DFT results

the reaction CH3NH* → CH3* + NH* on Mo(111)
functional: rev-vdW-DF2
remark: not checked against measurements
ΔrE for separately adsorbed species: -0.58 eV

the reaction SiHF* → SiH* + F* on Ir(211)
functional: r2SCAN+rVV10//rev-vdW-DF2
remark: not checked against measurements
ΔrE for separately adsorbed species: -0.28 eV

CHNH2(a) → NH2(a) + CH(a), NiAl(110), Al/Ni termination
functional: rev-vdW-DF2
remark: not checked against measurements
ΔrE for separately adsorbed species: -0.44 eV

bare Ru(0001) surface, reaction MeSH → SMe* + H* (by S-H scission; MeSH = methanethiol), lateral cell area: 1.01 nm²
functional: rev-vdW-DF2//r2SCAN+rVV10
remark: not checked against measurements
ΔE_rxn (separated reactants → adsorbed products): -2.89 eV

Si(100)-(2×1), with one H on each dimer atom, reaction Si-H* + CoCp2 → Si-Co(C5H5)* + CpH (ligand exchange on a hydrogen-ended surface), 1.18 nm² cell
functional: HSE06-D3(BJ)//r2SCAN+rVV10
remark: not checked against measurements; its electronic state is in doubt
reaction energy with both reactants and products at infinite separation: 0.48 eV
energy cost of desorbing the gaseous product from the surface: 0.20 eV

dimerized Si0.5Ge0.5(100)-(2×1) with all dimer atoms singly capped by hydrogen, etch step (*Si)Si(OH)3 + H2O(g) → *SiH + Si(OH)4(g) (H2O breaking the last Si-Si back bond; once the site has reacted with 2 H2O), at the Si initially coordinated to three O (1.63, 1.64, 1.65 Å) and one Si (2.36 Å), cleavage of its 2.36 Å bond, 1.22 nm² surface cell
functional: r2SCAN+rVV10
remark: not checked against measurements; may include the relief of strain in an etched pit; one random arrangement of the alloy
E_rxn (non-interacting products minus non-interacting reactants): -1.14 eV
reaction energy from separated reactants to adsorbed products: -1.58 eV
energy required to desorb the volatile reaction product: 0.44 eV

the reaction Co(CH3CH(CH3)NCHCNCH(CH3)CH3)(iPr-dad)* → Co(iPr-dad)* + CH3CH(CH3)NCHCNCH(CH3)CH3* on Co/Si-terminated CoSi(100), iPr-dad: 1,4-diisopropyl-1,4-diazabutadiene
functional: r2SCAN+rVV10//rev-vdW-DF2
remark: this method puts whole depositions too far uphill; the energy of spin polarization is rev-vdW-DF2's; the slab's lower magnetic state isn't used
ΔrE for separately adsorbed species: -0.77 eV

the reaction Al(iPr-amd)(CH3)2* → Al(iPr-amd)(CH3)* + CH3* on Al-terminated θ-CuAl2(001), iPr-amd: N,N'-diisopropylacetamidinate
functional: r2SCAN+rVV10//rev-vdW-DF2
remark: this method puts whole depositions too far uphill
ΔrE for separately adsorbed species: -0.38 eV

C2H2* → CHC* + H* on the Si-terminated CoSi2(111) surface
functional: RPBE//rev-vdW-DF2
remark: not checked against measurements
ΔrE for separately adsorbed species: 0.88 eV

bare Cu(111) surface, reaction Hf(OiPr)4 → C12H27HfO4* + H* (by C-H scission; Hf(OiPr)4 = tetraisopropoxohafnium), lateral cell area: 1.48 nm²
functional: optB88-vdW//r2SCAN+rVV10
remark: not checked against measurements
ΔE_rxn (separated reactants → adsorbed products): -0.97 eV

PF* → F* + P* on Si-terminated NiSi2(111)
functional: optB88-vdW//rev-vdW-DF2
remark: not checked against measurements
ΔrE for separately adsorbed species: -1.86 eV

reaction Co(Me-amd)* → Co(CH3NC(CH3)NCH2)* + H* on Co(0001), Me-amd: N,N'-dimethylacetamidinate
functional: optB88-vdW//rev-vdW-DF2
remark: this method puts whole depositions too far uphill
ΔrE for separately adsorbed species: -0.21 eV

O-terminated TiN(111) with 1 ML O on the sites of the next N layer and H on 1/3 of the O atoms, reaction O-H* + WF6 → O-WF5* + HF, lateral cell area: 0.93 nm²
functional: rev-vdW-DF2//r2SCAN+rVV10
remark: not checked against measurements
ΔE_rxn (separated reactants → adsorbed products): -0.23 eV
reaction energy to the fully separated products, referenced to the separated reactants: 0.01 eV
reaction energy for desorption of the gaseous product: 0.24 eV

dissociation of adsorbed C2H2 into 2 adsorbed CH on Rh(111) at a B precoverage of 23.8 nm⁻², simulation cell of 1.01 nm² in the surface plane
functional: optB88-vdW//rev-vdW-DF2
remark: not checked against measurements; the surface itself rearranges; the layer rearranges into a lower form than its reference; the layer has a lower arrangement that the search missed
ΔrE for separately adsorbed species: 0.09 eV

methylated amorphous SiO2 with 2.8 × 10¹⁴ Si-CH3/cm² and 1.4 × 10¹⁴ OH/cm² (SiOCH model), reaction O-[C3H9Si]* + Ta(NtBu)(NMe2)3 → O-Ta(NtBu)(NMe2)2* + [C3H9Si]NMe2 (Ta(NtBu)(NMe2)3 = (tert-butylimido)tris(dimethylamido)tantalum) at a full inhibitor layer of (dimethylamino)trimethylsilane (bound by SiMe3(NMe2) + H* → SiC3H9* + C2H7N; 0.7 per nm²), lateral cell area: 1.45 nm²
functional: ωB97M-V//r2SCAN+rVV10
remark: not checked against measurements; one patch of a glass that a learned potential made; the slab may have a lower form
ΔE_rxn (separated reactants → adsorbed products): -0.66 eV
reaction energy to the fully separated products, referenced to the separated reactants: -0.42 eV

Cu2O(100) with 5.6 bridging OH per nm² (a model of copper's native oxide), carrying the product of O-H* + Ru(PhEt)(Et-chd) → O-Ru(PhEt)(Et-chd·H)*, reaction Ru(PhEt)(Et-chd·H)* + H2 → RuH(PhEt)* + Et-chd·H2, lateral cell area: 1.43 nm²
functional: optB88-vdW//r2SCAN+rVV10
remark: not checked against measurements
reaction energy to the fully separated products, referenced to the separated reactants: -0.63 eV